DFT results

According to HSE06, the (11-20) surface of Mg2Zn3SSe4 in R3m (8.0 Å film) has an electron affinity of 3.30 eV.
At the r2SCAN level, a thin (001)-oriented layer of yttrium oxide (Y2O3) (about 13 Å thick) shows an electron affinity of 1.30 eV.
At the MS-PBEl level, the (010) face of Cs2TeO2F4 in C2/m (12.5 Å film) shows an electron affinity of 2.25 eV.
At the LDA level, the (101) face of Li6S2Se in I4/mmm (4.0 Å film) shows an electron affinity of 2.00 eV.